Computed values

PbFe2OS2 (space group No. 59) | DFT (LDA) | calculated band gap Eg 0.0 eV
Na3LiBrCl3 (space group No. 160) | DFT-r2SCAN | calculated band gap Eg 5.1 eV
Nb2RuIrO8 (space group No. 65) | LAK | calculated band gap Eg 0.0 eV
NaAg3Al (space group P6/mmm) | DFT-r2SCAN | calculated band gap Eg 0.0 eV